Mn3Fe2SiC [Cmcm] by DFT (PBE) => unit cell dimension a 9.962 Å, b 7.796 Å, cell parameter along the c axis 7.412 Å
cubic W6Co4Ni2C [Fd-3m, cubic] by DFT (PBE) => unit cell dimension a 10.89 Å